First-principles data

Within r²SCAN+D4, W3Te2Br2 (R3, no. 146) is found to have a density ρ of 9.05 g cm⁻³ and a signed distance to the hull of all other phases (positive above) of 172 meV/atom.